First-principles data

Cd2MnO4(111) [Pbam] was studied in r2SCAN+U, where its surface energy per unit area equals 1.03 J m-2.

Within r2SCAN meta-GGA, the (10-11) surface of Rh2CCl2 [P-3m1] (remark: perhaps lowered by a distortion) is found to have a surface energy per unit area of 0.33 J m-2.

The (01-15) surface of NaBiAlOsO6 [R3] was studied in r2SCAN meta-GGA (remark: may be polar), where its surface energy per unit area equals 1.01 J m-2.

CdZnS2(210) [Pna21] was studied in r2SCAN meta-GGA, where its surface energy per unit area equals 0.46 J m-2.

Within r2SCAN+rVV10, Bi2Mg10Te7(30-2) [C2] is found to have a surface energy per unit area of 0.46 J m-2.

Ta3N4(111) [I-43d] was studied in r2SCAN meta-GGA (remark: perhaps lowered by a distortion), where its surface energy per unit area equals 0.32 J m-2.

Within r2SCAN meta-GGA, the (211) surface of Cs2IF [P4/nmm] is found to have a surface energy per unit area of 0.16 J m-2.

Zr2Ir3Pt3(001) [P4mm] was studied in r2SCAN meta-GGA, where its surface energy per unit area equals 2.27 J m-2.

Within r2SCAN meta-GGA, Hf2TeSe(10-11) [P-6m2] is found to have a surface energy per unit area of 1.31 J m-2.

Mg2Sc3ZrON5(11-2) [Pm] was studied in r2SCAN meta-GGA, where its surface energy per unit area equals 1.27 J m-2.

Within r2SCAN meta-GGA, Fe6CoPt(201) [Pm-3] is found to have a surface energy per unit area of 2.31 J m-2.

Within r2SCAN meta-GGA, tetrafluorogermane(110) [I-43m] is found to have a surface energy per unit area of 0.06 J m-2.

Within r2SCAN meta-GGA, LiLaGe(10-12) [P63mc] is found to have a surface energy per unit area of 0.94 J m-2.

Within r2SCAN+rVV10, Cs10CrAs14O4I2(001) [P1] (non-spin-polarized) is found to have a surface energy per unit area of 0.16 J m-2.

Within r2SCAN meta-GGA, As4Te4(010) [P21/c] is found to have a surface energy per unit area of 0.08 J m-2.

The (11-24) surface of 4H-Ge [P63/mmc] was studied in r2SCAN meta-GGA, where its surface energy per unit area equals 1.13 J m-2. As measured, Ge (Fd-3m) has a surface energy of 1.06 J/m² ({111} implied).